DFT results

| Formula | Space group | Theory | Volume [Å³/atom] |
|---|---|---|---|
| Cu₂ZrGeO₆ | No. 73 | r2SCAN meta-GGA | 10.9 |
| CoI₂O₉ | No. 165 | r²SCAN+U | 10.7 |